First-principles data

With r2SCAN+rVV10, we obtain for the reaction HfCp(NMe2)3 → Hf(C5H5)(NMe2)2* + NMe2* (HfCp(NMe2)3 = (cyclopentadienyl)tris(dimethylamido)hafnium) at a full inhibitor layer of 1,3-dimethylimidazol-2-ylidene (bound by IMe → C5H7N2* + ½ H2; 3.8 per nm²), less one molecule per cell, on bare Ru(0001) (1.57 nm² cell) (remark: not checked against measurements) a TS energy relative to separated reactants of 1.74 eV, an activation energy Ea referenced to the adsorbed state of 2.89 eV and an increase in TS energy caused by the inhibitor, relative to the uninhibited surface, each at its best site of 4.22 eV.